First-principles data

HSE06 run on monoclinic zirconia in P2_1/c, F_i–Ga_Zr complex finished: charge-state transition level (-2/0) referenced to the VBM = 2.07 eV, charge-state transition level (-2/0) under the CBM = 3.14 eV